Simulation summary

## tetragonal Mg₂AgGa₇ (P4̄m2)
DFT (r2SCAN) results
formation energy per atom: -0.02 eV/atom

## orthorhombic Ca₂RuZn₂ (Immm)
DFT (r2SCAN) results
absorption cross section per unit volume of a small sphere in water from 400 to 700 nm: 18 μm²/μm³
absorption cross section per unit volume of a small sphere in water from 700 to 1350 nm: 5.6 μm²/μm³

## orthorhombic strontium thioaluminate (Cccm)
r2SCAN + spin-orbit coupling results
spin splitting of the valence band: 0.00 meV
spin-splitting coefficient αVB: 0.00 eV Å
conduction-electron spin splitting: 0.00 meV
spin-splitting coefficient αCB: 0.00 eV Å

## FeRhGa2 (P4/mmm)
DFT (r2SCAN) results
remark: With all its spins parallel, the crystal lies 61 meV per spin above this order in r2SCAN, which is far less than in the model. So its spins don't follow the model, and none of these values can be relied on
average on-site plus induced spin moment μs per Fe: 2.04 Bohr magnetons

## orthorhombic Ba₂AgGa₃ (Fmmm)
DFT (r2SCAN) results
elastic stiffness constant C11: 68.5 GPa
elastic stiffness constant C12: 25.7 GPa
elastic stiffness constant C13: 28.2 GPa
elastic stiffness constant C22: 60.2 GPa
elastic stiffness constant C23: 23.9 GPa
elastic stiffness constant C33: 71.0 GPa

## triclinic C₁₇H₁₆AgClN₂ (P1̄)
r2SCAN+rVV10 results
average partial charge on silver by Bader partitioning: 0.43 e
average partial charge on carbon by Bader partitioning: 0.10 e
average partial charge on nitrogen by Bader partitioning: -1.33 e
average partial charge on hydrogen by Bader partitioning: 0.07 e
average partial charge on chlorine by Bader partitioning: -0.66 e

## monoclinic PdIrSe₄ (P2/m)
r2SCAN+rVV10 results
reflectance at 450 nm: 48 %
reflectance at 550 nm: 55 %
reflectance at 633 nm: 57 %
reflectance at 650 nm: 57 %

## monoclinic Sr₂Zn₂AsP₂ (C2/m)
DFT (r2SCAN) results
B/G: 1.45
vl: 4.95 km/s
shear sound velocity: 2.97 km/s
mean sound velocity vm: 3.28 km/s
Debye characteristic temperature: 345 K
minimum phonon thermal conductivity: 0.76 W/mK

## rhombohedral SrPdCuGa (R3m)
DFT (r2SCAN) results
resistivity × MFP, worst axis: 37.5 ×10⁻¹⁶ Ω m²

## monoclinic K₃Cd₂PtO₆ (C2/m)
DFT (r2SCAN) results
Pt atomic magnetic moment μ(Pt): 0.31 Bohr magnetons

## cubic NiMn₂Se₄ (Fd3̄m)
DFT (r2SCAN) results
ħω_p: 2.55 eV
r.m.s. Fermi speed: 3.12 ×10⁵ m/s
resistivity–mean free path product (ρλ): 28.2 ×10⁻¹⁶ Ω m²
degree of transport spin polarisation: 98 %

## hexagonal Mg₉Cu₂Al₃Si₇ (P6̄)
DFT (r2SCAN) results
N(EF): 0.15 per eV per atom

## tetragonal Sr₂LaIn (P4mm)
DFT (r2SCAN) results
ħω_p: 2.39 eV
r.m.s. Fermi speed: 3.27 ×10⁵ m/s
resistivity–mean free path product (ρλ): 32.9 ×10⁻¹⁶ Ω m²
smallest principal plasma frequency: 1.33 eV
max. plasma freq.: 2.77 eV
figure of merit ρλ along the optimal transport axis: 26.1 ×10⁻¹⁶ Ω m²

## hexagonal Y₆MnAl₂ (P6̄2m)
DFT (r2SCAN) results
electron occupation of the 4d subshell per yttrium atom: 2.0
occupied Y 4d band centre relative to EF: -1.26 eV
electron occupation of the 3d subshell per manganese atom: 5.5
occupied Mn 3d band centre relative to EF: -3.38 eV
electron occupation of the 3p subshell per aluminum atom: 2.5
occupied Al 3p band centre relative to EF: -1.38 eV

## tetragonal CeGdPt₆ (P4/mmm)
DFT (r2SCAN) results
Ce–Pt nearest-neighbor distance: 2.91 Å
minimum Pt–Pt interatomic distance: 2.91 Å
Gd–Pt nearest-neighbor distance: 2.92 Å

## trigonal RbGaSnF₆ (P3)
r2SCAN shifted to the HSE06 gap results
lowest photon energy with direct absorption coefficient α_dir ≥ 1 μm⁻¹: 6.02 eV
theoretical onset energy in excess of the band gap Eg: 0.18 eV
lowest photon energy with direct absorption coefficient α_dir ≥ 10 μm⁻¹: 6.04 eV
direct optical absorption coefficient α at λ = 589 nm: 0.00 per μm
η_max of an ideal 0.5 μm thick solar cell (direct transitions only): 0.0 %

## tetragonal YPtZnGe₂ (I4̄m2)
DFT (r2SCAN) results
Re εr at 633 nm wavelength: 0.16
absorptive part ε2 of the complex permittivity for 633 nm light: 19

## Cs3GaSn4 (Pmmn)
DFT (r2SCAN) results
Fermi-level DOS including spin-orbit effects: 0.39 per eV per atom

## orthorhombic Sc₅Pt₆Sn (Immm)
DFT (r2SCAN) results
Sc–Pt nearest-neighbor distance: 2.76 Å
Pt–Sn nearest-neighbor distance: 2.94 Å

## trigonal SrTaAsO₆ (P312)
hybrid DFT (HSE06) results
theoretical bandgap energy: 4.38 eV

## Au2PtAl (P4mm)
DFT (r2SCAN) results
V/N: 16.0 A^3/atom

## tetragonal Cs₄AlSbCl₁₂ (P4/mmm)
r2SCAN+rVV10 results
E(VB) − E(VB−1): 0.04 eV

## hexagonal U₂OsAl₃ (P6₃/mmc)
DFT (r2SCAN) results
average partial charge on uranium by Bader partitioning: 0.95 e
average partial charge on osmium by Bader partitioning: -3.78 e
average partial charge on aluminum by Bader partitioning: 0.63 e

## tetragonal RhAgZn₂ (P4/mmm)
DFT (r2SCAN) results
absorption cross section per unit volume of a small sphere in water from 400 to 700 nm: 25 μm²/μm³
absorption cross section per unit volume of a small sphere in water from 700 to 1350 nm: 5.8 μm²/μm³

## Nb9Co4Ge (I4/mcm)
DFT (r2SCAN) results
4d-projected local density of states at the Fermi level per eV per niobium atom: 0.68
3d-projected local density of states at the Fermi level per eV per cobalt atom: 0.77
4s-projected local density of states at the Fermi level per eV per germanium atom: 0.012
4p-projected local density of states at the Fermi level per eV per germanium atom: 0.12

## orthorhombic Cu₄O(PO₄)₂ (Pnma)
r2SCAN+U results
P–O nearest-neighbor distance: 1.50 Å
Cu–O nearest-neighbor distance: 1.85 Å

## C14H14MnN4O4 (Iba2)
r2SCAN+rVV10 results
average partial charge on manganese by Bader partitioning: 1.54 e
average partial charge on carbon by Bader partitioning: 0.24 e
average partial charge on oxygen by Bader partitioning: -1.04 e
average partial charge on nitrogen by Bader partitioning: -1.00 e
average partial charge on hydrogen by Bader partitioning: 0.23 e

## orthorhombic AlPSe₄ (P222)
r2SCAN + spin-orbit coupling results
spin splitting of the valence band: 0.00 meV
conduction-electron spin splitting: 8 meV

## orthorhombic TiCoPtCu (Pmmm)
DFT (r2SCAN) results
Fermi-level DOS including spin-orbit effects: 0.27 per eV per atom
binding energy per atom relative to free atoms (SOC included): 5.01 eV/atom

## tetragonal GdPd₂Si₂ (I4/mmm)
DFT (r2SCAN) results
ħω_p: 4.96 eV
r.m.s. Fermi speed: 6.19 ×10⁵ m/s
resistivity–mean free path product (ρλ): 12.9 ×10⁻¹⁶ Ω m²
smallest principal plasma frequency: 4.26 eV
max. plasma freq.: 6.11 eV
figure of merit ρλ along the optimal transport axis: 8.91 ×10⁻¹⁶ Ω m²

## monoclinic KTlPu₂Br₈ (P2/m)
hybrid DFT (HSE06) results
theoretical bandgap energy: 3.12 eV

## tetragonal SrCuZnGa₂ (I4̄m2)
DFT (r2SCAN) results
Re εr at 633 nm wavelength: -6.2
absorptive part ε2 of the complex permittivity for 633 nm light: 14